| Formula | Space group | System | Method | Result |
|---|---|---|---|---|
| rhombohedral Ni2Co2Fe | R3m | - | MEAM (force field) | lowest Γ-point phonon frequency excluding acoustic modes (imaginary reported as negative) 85.12 cm-1 |
| orthorhombic InAgPdCu | Pmm2 | - | SevenNet-0 (machine-learned potential) | lowest Γ-point phonon frequency excluding acoustic modes (imaginary reported as negative) 53.38 cm-1 |
| KrF3 | P21/c | at 1.5 GPa | PET-MAD-S 1.6+D3(BJ) (machine-learned potential) | lowest Γ-point phonon frequency excluding acoustic modes (imaginary reported as negative) 32.53 cm-1 |
| monoclinic Ga2BNP2 | Cm | - | SevenNet-l3i5 (machine-learned potential) | lowest Γ-point phonon frequency excluding acoustic modes (imaginary reported as negative) 98.12 cm-1 |
| monoclinic HgKSe | C2/m | on the lattice of KHgS | DFT (PBEsol) | lowest Γ-point phonon frequency excluding acoustic modes (imaginary reported as negative) 45.96 cm-1 |
| C6H11F6N2P | P21/c | - | r2SCAN+D3(BJ) | lowest Γ-point phonon frequency excluding acoustic modes (imaginary reported as negative) 29.78 cm-1 |
| monoclinic HgCd5S5Se | Cm | - | PET-OMat-S+D3(BJ) (machine-learned potential) | lowest Γ-point phonon frequency excluding acoustic modes (imaginary reported as negative) 24.95 cm-1 |
| cubic Ni3Ti5 | Im-3m | - | HSE12s | lowest Γ-point phonon frequency excluding acoustic modes (imaginary reported as negative) -111.5 cm-1 |
| orthorhombic GaLu2Si2 | Immm | - | PET-OMat-S (machine-learned potential) | lowest Γ-point phonon frequency excluding acoustic modes (imaginary reported as negative) 93.60 cm-1 |
| tetragonal ZnCuCaGe2 | I-4m2 | - | PET-OMat-S (machine-learned potential) | lowest Γ-point phonon frequency excluding acoustic modes (imaginary reported as negative) 47.04 cm-1 |
| monoclinic IrFe2Mn3Si6 | C2/m | - | DFT (PBEsol) | lowest Γ-point phonon frequency excluding acoustic modes (imaginary reported as negative) 76.64 cm-1 |
| orthorhombic AlWS4 | Cmmm | - | BEEF-vdW | lowest Γ-point phonon frequency excluding acoustic modes (imaginary reported as negative) -147.7 cm-1 |
| cubic CuUBa2O6 | Fm-3m | - | PET-OMat-S (machine-learned potential) | lowest Γ-point phonon frequency excluding acoustic modes (imaginary reported as negative) -156.8 cm-1 |
| C4H12Br4FeP | F-43m | +1% biaxial strain in the (001) plane | SevenNet-l3i5+D3(BJ) (machine-learned potential) | lowest Γ-point phonon frequency excluding acoustic modes (imaginary reported as negative) 38.17 cm-1 |
| orthorhombic TaLa2N3O | Immm | - | HSE06 hybrid DFT | lowest Γ-point phonon frequency excluding acoustic modes (imaginary reported as negative) -146.1 cm-1 |
| tetragonal PdMoTiZr | P4mm | - | PET-OMat-S (machine-learned potential) | lowest Γ-point phonon frequency excluding acoustic modes (imaginary reported as negative) 112.2 cm-1 |
| cubic NbPbO3 | Pm-3m | - | DFT (PBEsol) | lowest Γ-point phonon frequency excluding acoustic modes (imaginary reported as negative) 34.74 cm-1; reflectance at 589 nm 18.73 %; refractive index at 589 nm 0.607; Im(ñ) at 589 nm 0.637; refractive index at 193 nm 2.471; Im(ñ) at 193 nm 2.077 |
| Ta5Bi | Cmmm | - | PET-MAD-S 1.6 (machine-learned potential) | lowest Γ-point phonon frequency excluding acoustic modes (imaginary reported as negative) 52.97 cm-1 |
| tetragonal ZnNi5Fe2 | I4/mmm | - | MACE-MPA-0 (machine-learned potential) | lowest Γ-point phonon frequency excluding acoustic modes (imaginary reported as negative) 125.1 cm-1 |
| orthorhombic Ni6Fe5Mn | Cmmm | - | SevenNet-0 (machine-learned potential) | lowest Γ-point phonon frequency excluding acoustic modes (imaginary reported as negative) 94.84 cm-1 |
| Cu3Co4Ag | Cm | - | PET-OMat-S (machine-learned potential) | lowest Γ-point phonon frequency excluding acoustic modes (imaginary reported as negative) 76.72 cm-1 |
| monoclinic Sr2Sb2O7 | C2/m | - | PET-OMat-S (machine-learned potential) | lowest Γ-point phonon frequency excluding acoustic modes (imaginary reported as negative) 82.39 cm-1 |
| MoPt4 | R-3m | - | MACE-MPA-0 (machine-learned potential) | lowest Γ-point phonon frequency excluding acoustic modes (imaginary reported as negative) 41.55 cm-1 |
| tetragonal ordered Sn0.5Ge0.5S0.25Se0.75 | I4/mmm | - | GAM | lowest Γ-point phonon frequency excluding acoustic modes (imaginary reported as negative) -165.1 cm-1 |
| SmB5C | P4mm | - | SevenNet-l3i5 (machine-learned potential) | lowest Γ-point phonon frequency excluding acoustic modes (imaginary reported as negative) 111.6 cm-1 |
| tetragonal Ga2PdCo2IrMn2 | P-4m2 | - | PET-OMat-S (machine-learned potential) | lowest Γ-point phonon frequency excluding acoustic modes (imaginary reported as negative) 84.07 cm-1 |
| orthorhombic Al4Cu2Ni | Cmmm | - | HSEsol | lowest Γ-point phonon frequency excluding acoustic modes (imaginary reported as negative) 104.5 cm-1 |
| rhombohedral RhPbF6 | R-3 | - | SevenNet-l3i5 (machine-learned potential) | lowest Γ-point phonon frequency excluding acoustic modes (imaginary reported as negative) 88.18 cm-1 |
| hexagonal AlPdTi | P63/mmc | - | PET-OMat-S (machine-learned potential) | lowest Γ-point phonon frequency excluding acoustic modes (imaginary reported as negative) 72.28 cm-1 |
| tetragonal Nb3C2 | P4/mbm | - | HSE06 hybrid DFT | lowest Γ-point phonon frequency excluding acoustic modes (imaginary reported as negative) 109.5 cm-1 |
| rhombohedral ZrHf5Se3 | R3 | - | MACE-MPA-0 (machine-learned potential) | lowest Γ-point phonon frequency excluding acoustic modes (imaginary reported as negative) 71.17 cm-1 |
| As2Se3 | - | sheet, +2.4% biaxial strain in its plane | DFT-LDA | lowest Γ-point phonon frequency excluding acoustic modes (imaginary reported as negative) 50.63 cm-1 |